Task: estimate the r²SCAN result for monoclinic ZnNiLa (C2/m, monoclinic).
Answer: elastic constant (C46) 7.4 GPa

Q: What does r²SCAN give for tetragonal ordered In2.5Ga0.5Sn2 (P4/mmm, tetragonal)?
A: The colour CIELAB (L*) is 94, the colour CIELAB (a*) is 3, the colour CIELAB (b*) is -2 and the colour CIELAB (C*) is 4.